Computed values

We ran HSE06 on Sn replacing In (next to 1 N) in Al1 As2 In3 N2 (Cm) (1 out of 12) and found that its substitution energy E_sub is 0.23 eV.
We ran optPBE-vdW on a slab cut parallel to the (100) plane of Ca2 Cu1 Fe1 O3 S1 (≈8 Å thick, Fe → Co substitution at the outermost Fe sites) and found that its net spin moment is 0.46 μB per atom.
We ran r2SCAN on Nb replacing Ta in In2 Ta1 Ti3 (P4/mmm) (1 out of 4) and found that its length of lattice vector a is 3.315 angstrom, its lattice parameter c is 10.12 angstrom, its doped-site bond distance d_avg, averaged over the 8 nearest neighbours is 2.771 angstrom and its relative change in mean atomic volume is 0.064 %.
When Te substituting for Ca in Ca2SnO4 (Pbam) (1 in 8) is calculated with r2SCAN+rVV10, the substitution energy E_sub is 6.89 eV.
We ran HSE06 on Au replacing Si in Si2 Ta1 (P3_212) (1 out of 18) and found that its density of states within about 0.4 eV of the Fermi energy is 0.222 states/eV per atom.
We ran rVV10 on a free-standing 2D crystal of Ni1 Se1 (P-3m1) (thickness of 2 layers) and found that its calculated energy gap is 0.00 eV.
We ran OFR2 on a neutral N-on-C antisite (site 1 of 2) in Zr5C4N (Immm) (30-atom cell) and found that its density of states within about 0.4 eV of the Fermi energy is 0.181 states/eV per atom.
When a slab cut parallel to the (111) plane of Co1 Pt3 (≈11 Å thick, Co → Zn substitution at the outermost Co sites) is calculated with PBEsol, the net spin moment is 0.43 μB per atom.
When Zn replacing Al in Al12 W1 (Im-3) (1 out of 24) is calculated with PET-OMat-S (machine-learned potential), the substitution energy E_sub is 0.32 eV.
We ran SG4 on Al3 Ba1 Cu2 (P6/mmm) and found that its density of states within about 0.4 eV of the Fermi energy is 0.370 states/eV per atom.
We ran PBEsol on a free-standing 2D crystal of S3 Sb2 and found that its electron affinity is 4.25 eV.
We ran LDA on a neutral Se monovacancy (site 1 of 2) in Hg1 Se6 Sn5 (C2/m) (supercell of 36 atoms) and found that its density of states within about 0.4 eV of the Fermi energy is 0.237 states/eV per atom.